| formula | system | functional | remark | result |
|---|---|---|---|---|
| aqueous-phase reaction between HCl and Si(OH)4 forming H2O and SiCl(OH)3 | undissociated molecules at 1 mol/L in pure water, no explicit solvent | ωB97M-V/SMD//B3LYP-D4 | checked against only a few measurements | G(products) − G(reactants) at 25 °C 9.7 kJ mol⁻¹; Δ_rE (electronic) -2.0 kJ mol⁻¹ |
| aqueous-phase reaction between HCl and SiH(SiH3)3 forming SiHCl(SiH3)2 and SiH4 | undissociated molecules at 1 mol/L in pure water, no explicit solvent | r2SCAN-D4/SMD//B3LYP-D4 | checked against only a few measurements | G(products) − G(reactants) at 25 °C -67.9 kJ mol⁻¹ |